DFT results

We ran r²SCAN on the (0001) face of rhombohedral CuPt2Rh (space group R-3m, No. 166) (slab: large) and found that its adsorption energy of H by r2SCAN is -0.36 eV, its adsorption energy of OOH by r2SCAN is 4.32 eV and its adsorption energy of H less that of OOH by r2SCAN is -4.68 eV.
When the (1 0 1) face of orthorhombic HfNiSi (space group Pnma, No. 62) (slab: large) is calculated with r²SCAN, the adsorption energy of H by r2SCAN is -0.97 eV.
When the (001) surface of Sc2Ti3CN4 (space group I4/mmm) (slab: large) is calculated with r²SCAN, the adsorption energy of H by r2SCAN is 0.50 eV.
We ran r²SCAN on the (0001) face of rhombohedral Cu15Y2 (space group R-3m, No. 166) (slab: large) and found that its adsorption energy of H by r2SCAN is -0.14 eV, its adsorption energy of S by r2SCAN is -1.22 eV and its adsorption energy of H less that of S by r2SCAN is 1.08 eV.
We ran r²SCAN on the (01-18) face of rhombohedral C3HfNTi3 (space group R3m, No. 160) and found that its adsorption energy of H by r2SCAN is -0.36 eV, its adsorption energy of NH2 by r2SCAN is -0.71 eV and its adsorption energy of H less that of NH2 by r2SCAN is 0.35 eV.
We ran r²SCAN on orthorhombic NiSiTi (space group Pnma, No. 62) (slab: large) and found that its adsorption energy of H by r2SCAN is -1.02 eV, its adsorption energy of N by r2SCAN is -1.98 eV and its adsorption energy of H less that of N by r2SCAN is 0.96 eV.
We ran r²SCAN on the (0001) face of hexagonal Nb5Se8 (space group P6_3/mmc, No. 194) (slab: large) and found that its adsorption energy of H by r2SCAN is -0.52 eV.
We ran r²SCAN on the (2 1 0) face of monoclinic CuGe2Ni7Si2 (space group Pm, No. 6) (slab: large) and found that its adsorption energy of H by r2SCAN is -0.65 eV.
We ran r²SCAN on the (1 0 0) face of cubic C4TaTi3 (space group Pm-3m, No. 221) (slab: large) and found that its adsorption energy of H by r2SCAN is -0.36 eV.
When the (1 0 1) face of orthorhombic Ge2IrNi (space group Pmn2_1, No. 31) is calculated with r²SCAN, the adsorption energy of H by r2SCAN is -0.45 eV.
We ran r²SCAN on orthorhombic Ga7Ni9Zn2 (space group Cmmm, No. 65) (slab: large) and found that its adsorption energy of H by r2SCAN is -0.46 eV and its adsorption energy of H less that of CH3 by r2SCAN is -1.30 eV.
When the (1 1 1) face of monoclinic Ga3Ni8Sn10Zn3 (space group P2, No. 3) is calculated with r²SCAN, the adsorption energy of H by r2SCAN is -0.41 eV, the adsorption energy of CO by r2SCAN is -1.73 eV and the adsorption energy of H less that of CO by r2SCAN is 1.32 eV.